First-principles data

Formula  Symmetry  Case  Functional  Remark  Result
NiCu5  P-3m1  (10-10) surface, 6.5 Å film  HSE06  -  N(E) within ~0.2 eV of EF 0.236 states/eV per atom; spin polarization near EF -8.94 %; max. atomic spin moment ms 0.898 μB
rhombohedral AgSnBi  R-3m, rhombohedral  (10-11) surface, slab thickness = 11.5 Å  r2SCAN+SOC  -  calculated bandgap energy 0.00 eV
Ag2TlInS4  I-4  -  r2SCAN  doubtful: the gap is so narrow that the bands may be inverted  average electron effective mass 0.06 mₑ
tetragonal MnPd2Au  P4/mmm, tetragonal  -  r2SCAN  -  lattice constant a 4.006 Å; unit-cell edge length c 3.855 Å
AuCuSn3  P-1  -  PBEsol  -  heat of formation -0.07 eV/atom
trigonal Ba2NH (barium hydride nitride)  P-3m1, trigonal  (11-20) surface, slab thickness = 7.7 Å  WC  -  calculated bandgap energy 0.67 eV
monoclinic Sr4AsP3F4  Cm, monoclinic  -  r2SCAN  -  N(E) within ~0.4 eV of EF 0.150 states/eV per atom; mixing energy relative to SrAsF and SrPF in the Cmcm structure 2.503 meV/atom
monoclinic Zr2TiSnTe8  P2/m, monoclinic  sheet, 2-layer  rVV10  -  work function 5.29 eV
trigonal Si3C  P-3m1, trigonal  point defect v_Si⁰ (next to 4 Si), 32-atom supercell  r2SCAN  -  N(E) within ~0.4 eV of EF 0.171 states/eV per atom
monoclinic MgC2O4 (anhydrous magnesium oxalate)  P21/c, monoclinic  point defect v_O⁰ (3-fold site), 28 atoms per supercell, pure elements as reference  HSE06  doubtful: it includes the strain energy of another functional's geometry  ΔEf 5.44 eV
trigonal NbWSiC3  P3m1, trigonal  point defect Si_W⁰, 24-atom supercell  LDA  -  N(E) within ~0.4 eV of EF 0.380 states/eV per atom
orthorhombic Pd13In3  Amm2, orthorhombic  point defect v_Pd⁰ (site 4 of 7), palladium-rich, 32 atoms/cell  r2SCAN  -  ΔEf 1.37 eV
tetragonal Pd6ZnSi  I4/mmm, tetragonal  -  HSE06  -  calculated bandgap energy 0.00 eV
orthorhombic Zr5C4N  Immm, orthorhombic  -  PET-OMat-S (machine-learned potential)  -  heat of formation -1.13 eV/atom
B2 VRu  Pm-3m, cubic  point defect Cr_V, x_Cr = 12.5%  PBEsol  -  N(E) within ~0.4 eV of EF 1.453 states/eV per atom; spin polarization near EF 18.42 %; M_tot per cell 4.339 μB; max. atomic spin moment ms 2.372 μB
tetragonal Cd3SnSe4  P4/mmm, tetragonal  point defect Sn_Cd⁰ (site 2 of 2), 32-atom supercell  r2SCAN  -  average outward relaxation of the first-neighbor shell around the defect 0.059 Å; maximum host-atom displacement Δr_max 0.093 Å